First-principles data

Rb4AuI3 (Cmmm), at 4 GPa by GGA-PBEsol -> average electronic part of the relative permittivity 3.541, isotropically averaged refractive index n(λ → ∞) 1.882
orthorhombic CaCd₂ZnO₄ (Imma, no. 74) by r2SCAN+rVV10 -> CBM effective mass 0.21 mₑ
rhombohedral Mg₄CdS₅ (R3m, no. 160) by LDA -> CBM effective mass 0.21 mₑ
orthorhombic VMoSi₂ (Pmm2, no. 25) by HSE -> computed electronic band gap 0.00 eV
CsVTe3 (C2221) by rev-vdW-DF2 -> density of states within about 0.2 eV of the Fermi energy 0.318 states/eV per atom
B2 RuAl (Pm-3m), +1% biaxial strain in the (110) plane, other dimensions held by LDA -> density of states within about 0.2 eV of the Fermi energy 0.781 states/eV per atom, mean Fermi speed 5.662 10⁵ m/s, direction-averaged Drude plasma frequency 7.847 eV, direction-averaged resistivity scaling figure of merit (ρ0λ) 5.557 10⁻¹⁶ Ω m², strain energy per atom 4.243 meV per atom, mean in-plane normal stress in the tension-positive convention 5.237 GPa
tetragonal AgCuGa₂Se₄ (I4̄, no. 82), at 4 GPa by LDA -> average volume per atom 21.3 Å3/atom
tetragonal Mg₆In₂C (P4/mmm, no. 123) by MACE-MPA-0 (machine-learned potential) -> elastic stiffness constant C44 27.58 GPa, νH 0.260, polycrystalline longitudinal sound velocity 4.762 km/s, polycrystalline transverse sound velocity 2.712 km/s, θD^el 329.8 K